Simulation summary

1. β-Si₃N₄(10-10) with a mixed termination of 4.5 NH₂ nm⁻² and 4.5 NH nm⁻², etch step (*N)3SiF + HF(g) → (*N)2SiF2 + *NH (HF breaking the Si-N back bond, with a neighbouring group of the surface as the proton's relay), 1.32 nm² slab model: transition-state theory on HSE06-D3(BJ)//r2SCAN+rVV10 with a ωB97M-V cluster correction (remark: r2SCAN+rVV10 missed its lab check on barriers) log10 of the forward rate per vacant site (s⁻¹) from the gas at a reactant partial pressure of 1 Torr and 250 °C -10.2, log10 of the forward rate per vacant site (s⁻¹) from the gas at a reactant partial pressure of 1 Torr and 600 °C -5.0, log₁₀[k(25 °C)/s⁻¹] for reaction from the adsorbed complex -23.5, log₁₀[k(250 °C)/s⁻¹] for reaction from the adsorbed complex -8.0, log₁₀[k(600 °C)/s⁻¹] for reaction from the adsorbed complex 0.2